{"formula": "(110) antifluorite Li2S surface", "case": "film 4.0 angstroms in thickness", "xc": "WC", "remark": "doubtful: it includes the strain energy of another functional's geometry", "surface energy [J/m2]": 0.53}
{"formula": "(001) monoclinic Au2NiZn2 surface", "sg": "C2/m", "case": "film 5.3 angstroms in thickness", "xc": "PBEsol", "surface energy [J/m2]": 0.96}
{"formula": "(001) triclinic O3VZn surface", "sg": "P-1", "case": "film 19.9 angstroms in thickness", "xc": "r²SCAN+rVV10", "remark": "doubtful: it includes the strain energy of another functional's geometry", "surface energy [J/m2]": 0.65}
{"formula": "(110) tetragonal Cu2Pt3 surface", "sg": "P4/m", "case": "film 17.2 angstroms in thickness", "xc": "MEAM (force field)", "surface energy [J/m2]": 2.02}
{"formula": "(10-10) hexagonal InNTi2 surface", "sg": "P6_3/mmc", "case": "film 7.9 angstroms in thickness", "xc": "HSE06", "remark": "doubtful: it includes the strain energy of another functional's geometry", "surface energy [J/m2]": 2.32}
{"formula": "(10-10) hexagonal PoTi surface", "sg": "P6_3/mmc", "case": "film 6.5 angstroms in thickness", "xc": "HSE06", "remark": "doubtful: it includes the strain energy of another functional's geometry", "surface energy [J/m2]": -0.11}
{"formula": "Zr2Al3", "sg": "Fdd2", "case": "(100) surface, 7.2 Å film", "xc": "N12", "remark": "doubtful: it includes the strain energy of another functional's geometry", "surface energy [J/m2]": 2.04}
{"formula": "(110) tetragonal Al4Fe5Si surface", "sg": "P4/mmm", "case": "film 8.0 angstroms in thickness", "xc": "SevenNet-0 (machine-learned potential)", "surface energy [J/m2]": 1.77}
{"formula": "(11-20) rhombohedral ordered Hf0.5Ti0.5NiSi surface", "sg": "R3m", "case": "film 4.0 angstroms in thickness", "xc": "HSE06", "remark": "doubtful: it includes the strain energy of another functional's geometry", "surface energy [J/m2]": 2.35}
{"formula": "La2OSe2", "sg": "Cmc21", "case": "(110) surface, 4.0 Å film", "xc": "HSE06", "remark": "doubtful: it includes the strain energy of another functional's geometry", "surface energy [J/m2]": 0.62}
{"formula": "Sc2Au3In", "sg": "P-3m1", "case": "(10-10) surface, 4.1 Å film", "xc": "PBEsol", "surface energy [J/m2]": 1.31}
{"formula": "CaY2O2", "sg": "I4/mmm", "case": "(100) surface, 9.7 Å film", "xc": "PBEsol", "surface energy [J/m2]": 0.79}
{"formula": "NbW2", "sg": "P-3m1", "case": "(10-10) surface, 15.6 Å film", "xc": "WC", "remark": "doubtful: it includes the strain energy of another functional's geometry", "surface energy [J/m2]": 3.57}
{"formula": "Ni4Au3", "sg": "I4/mmm", "case": "(100) surface, 4.1 Å film", "xc": "vdW-DF2", "remark": "doubtful: it includes the strain energy of another functional's geometry", "surface energy [J/m2]": 1.15}
{"formula": "Ag2SnSTe2", "sg": "Cmc21", "case": "(100) surface, 13.2 Å film", "xc": "HSE06", "surface energy [J/m2]": 0.08}
{"formula": "CsHg2GaTe4", "sg": "I222", "case": "(001) surface, 9.4 Å film", "xc": "PET-OMat-S (machine-learned potential)", "surface energy [J/m2]": 0.06}
{"formula": "(110) orthorhombic AcBr2I surface", "sg": "Cmcm", "case": "film 8.9 angstroms in thickness", "xc": "r²SCAN+SOC", "remark": "doubtful: it includes the strain energy of another functional's geometry", "surface energy [J/m2]": 0.35}
{"formula": "Pb2HgS3", "sg": "C2/m", "case": "(100) surface, 12.0 Å film", "xc": "PBEsol", "surface energy [J/m2]": 0.31}
{"formula": "(100) orthorhombic BCo3 surface", "sg": "Pnma", "case": "film 5.1 angstroms in thickness", "xc": "r²SCAN+rVV10", "remark": "doubtful: it includes the strain energy of another functional's geometry", "surface energy [J/m2]": 3.19}
{"formula": "Hg2Zn3Se2Te3", "sg": "R3m", "case": "(11-20) surface, 6.5 Å film", "xc": "PET-OMAD-S (machine-learned potential)", "surface energy [J/m2]": 0.28}
{"formula": "(10-11) rhombohedral Mo6Ni7 surface", "sg": "R-3m", "case": "film 4.0 angstroms in thickness", "xc": "r²SCAN+rVV10", "surface energy [J/m2]": 3.18}
{"formula": "YbB6", "sg": "Pm-3m", "case": "(110) surface, 14.5 Å film", "xc": "SCAN", "remark": "doubtful: it includes the strain energy of another functional's geometry", "surface energy [J/m2]": 3.37}
{"formula": "(110) tetragonal AuMgSr2 surface", "sg": "P4/mmm", "case": "film 10.8 angstroms in thickness", "xc": "PET-OMat-S (machine-learned potential)", "surface energy [J/m2]": 0.39}
{"formula": "Cu8GaAl2", "sg": "P-1", "case": "(100) surface, 3.5 Å film", "xc": "r²SCAN", "surface energy [J/m2]": 1.73}